MgCoGe (P4/nmm)
functional: vdW-DF2
density of states within about 0.2 eV of the Fermi energy: 0.775 states/eV per atom
VRH shear modulus G: 37.13 GPa
E_Hill: 96.42 GPa
stiffness matrix element C11: 132.7 GPa
stiffness matrix element C12: 36.53 GPa
stiffness matrix element C13: 59.74 GPa

InGa4P2N2Sb (Cm), P = 5 GPa
functional: r2SCAN meta-GGA
density of states within about 0.2 eV of the Fermi energy: 0.102 states/eV per atom